{"compound": "WMo3Se8", "space_group": "No. 187", "method": "r2SCAN+rVV10", "remark": "without LO-TO splitting", "highest phonon wavenumber at q = 0 (without LO–TO splitting) [cm-1]": 355}
{"compound": "FeW3(PO4)6", "space_group": "No. 1", "method": "r2SCAN+U and HSE06", "remark": "signs depend on the cell's orientation", "piezoelectric stress constant (e31) [C/m²]": 0.12, "piezoelectric stress constant (e32) [C/m²]": 0.12, "piezoelectric stress constant (e33) [C/m²]": -0.02, "piezoelectric stress constant (e34) [C/m²]": 0.07, "piezoelectric stress constant (e35) [C/m²]": 0.00, "piezoelectric stress constant (e36) [C/m²]": -0.02}
{"compound": "AgPdCrO4", "space_group": "No. 74", "method": "r2SCAN+U", "average second-order on-site IFC of Ag atoms [N/m]": 90, "average second-order on-site IFC of Pd atoms [N/m]": 505, "average second-order on-site IFC of Cr atoms [N/m]": 331, "average second-order on-site IFC of O atoms [N/m]": 215}
{"compound": "alpha-Hf2O(PO4)2", "space_group": "C2/m", "method": "r2SCAN", "Δa/a (%) per 1% ΔV/V": 0.49, "axial strain εb (%) at a volume strain of 1%": -0.01, "linear strain along c (%) per 1% increase in volume": 0.74}
{"compound": "K2PdBrCl3", "space_group": "No. 38", "method": "r2SCAN+rVV10", "rms vibrational amplitude of Br in the a direction at 298 K [Å]": 0.177, "rms displacement of Br along the b axis at 298 K [Å]": 0.143, "√⟨u_c²⟩ of Br at 298 K [Å]": 0.139, "rms vibrational amplitude of Cl in the a direction at 298 K [Å]": 0.175, "rms displacement of Cl along the b axis at 298 K [Å]": 0.137, "√⟨u_c²⟩ of Cl at 298 K [Å]": 0.144}
{"compound": "Cu6TaNbTe8", "space_group": "No. 115", "system": "at 300 K", "method": "r2SCAN+rVV10", "lattice thermal conductivity (kL) [W/m-K]": 5.0, "κL (isotopically pure) [W/m-K]": 5.1, "phonon thermal conductivity κph in grains of size 100 nm [W/m-K]": 2.5, "lattice heat diffusivity [mm²/s]": 3.2, "constant-volume volumetric heat capacity ρc_v [MJ/(m³ K)]": 1.55, "anharmonic phonon linewidth as a percentage of phonon frequency (weighted by heat capacity)": 1.1}
{"compound": "Cu2HgSnTe2Se2", "space_group": "No. 5", "system": "mobile holes (h⁺)", "method": "r2SCAN with spin–orbit coupling", "remark": "The undoped crystal's own electrons and holes change the coefficient by 10 μV/K or more up to 10¹⁹ per cm³ at 300 K, up to 10²⁰ at 600 K and up to 10²⁰ at 900 K, and the second set's often at heavier doping and lower temperature too. Those values, of which some even have their sign reversed, hang on the overlap, and on giving electrons and holes the same relaxation time. r2SCAN can close a real gap. HSE06 gives these bands a gap of 0.27 eV", "Seebeck coefficient (1e+18 cm⁻³ doping, 600 K) [uV/K]": -67, "Seebeck coefficient (1e+19 cm⁻³ doping, 600 K) [uV/K]": -47, "Seebeck coefficient (1e+20 cm⁻³ doping, 600 K) [uV/K]": 114, "Seebeck coefficient (1e+21 cm⁻³ doping, 600 K) [uV/K]": 92}
{"compound": "ScTe4", "space_group": "No. 124", "method": "PBEsol with spin–orbit coupling", "Fermi-surface rms of the electron group velocity [×10⁶ m/s]": 0.56, "ω_log [meV]": 11, "ħω̄_2 [meV]": 14, "Eliashberg function moment 2∫ω α²F(ω) dω [meV²]": 77, "phonon energy at which the cumulative electron-phonon coupling λ(ω) reaches half its total [meV]": 10, "maximum phonon energy [meV]": 30}
{"compound": "GdZrF7", "space_group": "No. 4", "method": "r2SCAN", "minimum zirconium–fluorine bond distance d_min [Å]": 2.01, "minimum gadolinium–fluorine bond distance d_min [Å]": 2.21}
{"compound": "bixbyite-type promethium oxide", "method": "HSE06", "ε_inf": 3.70, "refr. index": 1.92, "Δn": 0.000, "sub-bandgap reflectance": 0.100, "electronic polarisability [Å³ per formula unit]": 9.50}
{"compound": "BaAu2O4", "space_group": "I41/a", "method": "r2SCAN", "remark": "without LO-TO splitting", "highest phonon wavenumber at q = 0 (without LO–TO splitting) [cm-1]": 625}
{"compound": "YIn(PO4)2", "space_group": "No. 119", "system": "mobile holes (h⁺)", "method": "HSE06 with spin–orbit coupling", "Seebeck coefficient (1e+18 cm⁻³ doping, 300 K) [uV/K]": 675, "Seebeck coefficient (1e+19 cm⁻³ doping, 300 K) [uV/K]": 478, "Seebeck coefficient (1e+20 cm⁻³ doping, 300 K) [uV/K]": 284, "Seebeck coefficient (1e+21 cm⁻³ doping, 300 K) [uV/K]": 127}
{"compound": "NaTbO2", "space_group": "I41/amd", "system": "holes", "method": "r2SCAN with spin–orbit coupling", "maximum power factor per unit relaxation time (PF/τ) at 300 K [×10¹⁰ W/(m K² s)]": 58, "maximum power factor per unit relaxation time (PF/τ) at 600 K [×10¹⁰ W/(m K² s)]": 84, "maximum power factor per unit relaxation time (PF/τ) at 900 K [×10¹⁰ W/(m K² s)]": 88}
{"compound": "CuGaTe2 (copper gallium telluride)", "space_group": "No. 156", "method": "r2SCAN with spin–orbit coupling", "remark": "The undoped crystal's own electrons and holes change the coefficient by 10 μV/K or more up to 10²⁰ per cm³ at 300 K, up to 10²¹ at 600 K and up to 10²¹ at 900 K, and the second set's often at heavier doping and lower temperature too. Those values, of which some even have their sign reversed, hang on the overlap, and on giving electrons and holes the same relaxation time. r2SCAN can close a real gap", "σa/τ (undoped, 300 K) [×10¹⁸ per Ω m s]": 26, "σa/τ (undoped, 600 K) [×10¹⁸ per Ω m s]": 36, "σa/τ (undoped, 900 K) [×10¹⁸ per Ω m s]": 47, "undoped conductivity σ along lattice vector c divided by scattering time τ at 300 K [×10¹⁸ per Ω m s]": 18, "undoped conductivity σ along lattice vector c divided by scattering time τ at 600 K [×10¹⁸ per Ω m s]": 20, "undoped conductivity σ along lattice vector c divided by scattering time τ at 900 K [×10¹⁸ per Ω m s]": 23}
{"compound": "brown phase BaNd2CuO5", "method": "r2SCAN", "remark": "4f levels left out", "E above hull [meV per atom]": 0.0, "ρ_calc [g/cm^3]": 7.19, "μ_net without 4f moments [μB per formula unit]": 1}
{"compound": "MnB4", "space_group": "Pnnm", "system": "Mn 2p core level, reference: ferromagnetic MnP, in space group 62", "method": "r2SCAN", "binding energy relative to the Fermi level [eV]": 639.23, "ΔBE [eV]": 0.53, "initial-state core-level shift [eV]": 0.26, "screening contribution to the core-level shift [eV]": 0.27}